Calculated properties

compound & space group & case & theory & remark & formation energy [eV per atom] \\
\hline
monoclinic C3H3BrN2S3 & P2_1/m & - & HSE06+D3(BJ) & - & 0.12 \\
rhombohedral ZnAlPSe & R3m & - & HSE06 hybrid DFT & - & -0.78 \\
cubic IrSi2 & Fm-3m & - & BEEF-vdW & - & -0.43 \\
monoclinic C10H4P2S2 & P2_1/c & - & r2SCAN+D4 & - & 0.29 \\
monoclinic Nb16AgAu & C2/m & - & HSE06 hybrid DFT & doubtful: it includes the strain energy of another functional's geometry & 0.00 \\
monoclinic RhGeS & P2_1/c & - & PET-MAD-S 1.6 (machine-learned potential) & - & -0.57 \\
orthorhombic TiCo2CuAl2 & Amm2 & - & r2SCAN meta-GGA & - & -0.39 \\
orthorhombic Ga4AlB3P8 & Pmm2 & - & r2SCAN+D4 & doubtful: it includes the strain energy of another functional's geometry & -0.33 \\
tetragonal Hf5Mn4Ru & P4/mmm & - & MACE-MPA-0 (machine-learned potential) & - & -0.31 \\
cubic Zn3PbTe4 & Pm-3m & - & r2SCAN meta-GGA & - & -0.20 \\
monoclinic Cu2SiTe3 & Cm & Cm configuration & BEEF-vdW & doubtful: it includes the strain energy of another functional's geometry & 0.01 \\
trigonal Ta2WVS8 & P3m1 & - & SevenNet-0 (machine-learned potential) & doubtful: it includes the strain energy of another functional's geometry & -0.94 \\
MnRh2Cd4 & P4/mmm & - & HSE06 hybrid DFT & - & -0.15 \\
hexagonal CeFe2In3 & P6/mmm & - & DFT-LDA & doubtful: it includes the strain energy of another functional's geometry & 0.08 \\
orthorhombic TaRh2 & Cmcm & - & DFT (PBEsol) & - & -0.54 \\
monoclinic Zr2STe3 & Pm & - & r2SCAN+rVV10 & - & -1.25 \\
rhombohedral Ga5Al2P5Sb2 & R3m & - & DFT (PBEsol) & - & -0.28 \\
HfTi2C2 & P3m1 & - & r2SCAN meta-GGA & - & -0.85 \\
rhombohedral PbPtF6 & R-3m & - & DFT (PBEsol) & - & -1.77 \\
AuLi2 & I41/amd & - & PET-OMAD-S (machine-learned potential) & - & -0.40 \\
rhombohedral Ir2RhAl4 & R-3m & - & DFT-LDA & doubtful: it includes the strain energy of another functional's geometry & -0.90 \\
Co2CuAl4 & R-3m & - & optPBE-vdW & - & -0.42 \\
trigonal CsRbZnFeH6 & P3m1 & - & DFT (PBEsol) & - & -0.25 \\
triclinic NiMn2NbO6 & P1 & - & r2SCAN+rVV10 & - & -2.19 \\
rhombohedral AgCo2Sn4 & R-3m & - & MS1 & doubtful: it includes the strain energy of another functional's geometry & -0.08 \\
TiVB6 & Cm & - & MACE-MPA-0 (machine-learned potential) & - & -0.49 \\
orthorhombic SnC & Imm2 & - & vdW-DF2 & doubtful: it includes the strain energy of another functional's geometry & 1.57 \\
orthorhombic Mg2MnSe3 & Imm2 & - & PET-OMat-S (machine-learned potential) & - & -0.97 \\
cubic Ba2IrS6 & Fm-3m & - & MS-PBEl & - & -0.68 \\
monoclinic Sr2Mg2ZnHg3Si4 & Cm & - & vdW-DF3-opt1 & - & -0.22 \\
orthorhombic Sc4PSeS2 & Imma & ordered Imma structure with 62% unlike-atom pairs & DFT (PBEsol) & - & -1.82 \\
tetragonal Mg5Y3 & I4/mmm & - & HSE06 hybrid DFT & - & -0.12 \\